Simulation summary

At the r²SCAN level, a disordered solid solution of Nb<sub>3</sub>Te<sub>0.25</sub>Bi<sub>0.75</sub> (Pm-3n, #223) shows an average Nb–Te bond length of 2.96 Å and an average Nb–Bi bond length of 2.99 Å. At the r2SCAN+U level, a disordered solid solution of Mo<sub>0.75</sub>Mn<sub>0.25</sub>O<sub>2</sub> (P4<sub>2</sub>/mnm, #136) shows an average Mo–O bond length of 2.01 Å and an average Mn–O bond length of 2.06 Å.